Calculations on CsSnFBr2 in #11 (at 6 GPa) with HSE06 yield a theoretical minimum direct band gap of 3.717 eV.

Calculations on TlHBr in Immm with HISS yield a theoretical minimum direct band gap of 3.614 eV.

Calculations on hexagonal zinc monoselenide (+5.4% shear strain between [11-20] and [1-100]) with TASK yield a theoretical minimum direct band gap of 2.803 eV. When unstrained ZnSe (wurtzite, P63mc) is measured, the band gap is 2.8 eV (0 K, direct).

Calculations on SrBiS2Cl in #12 with HSE06 yield a theoretical minimum direct band gap of 2.761 eV, a hole conductivity effective mass (directional harmonic mean) of 2.713 mₑ, a Voigt–Reuss–Hill shear modulus of 8.65 GPa, an isotropic Young's modulus in the Voigt–Reuss–Hill (VRH) scheme of 23.13 GPa, a Poisson's ratio (Voigt–Reuss–Hill average) of 0.338 and a polycrystalline longitudinal sound velocity of 2.819 km/s.

Calculations on TiHf2S4Se2 in P-3m1 with HSE06 yield a theoretical minimum direct band gap of 0.720 eV and a hole conductivity effective mass (directional harmonic mean) of 0.320 mₑ.

With N12-SX, we obtain for PtZnGe4N4 in #132 a theoretical minimum direct band gap of 2.636 eV.

Calculations on InAl3P2As2 in #38 (+1.2% uniaxial strain along [100]) with WC yield a theoretical minimum direct band gap of 1.190 eV.

With r2SCANh, we obtain for Al4P2AsSb in I-4 a theoretical minimum direct band gap of 1.969 eV.